Simulation summary

When Ni solute at the bcc Mo Σ7 (321)[-111] STGB (1.08 solute atoms per nm²) is calculated with r2SCAN (remark: this method missed its lab check), the minimum segregation energy over all sites, relative to the most stable bulk Mo site (negative if bound) is -1.35 eV.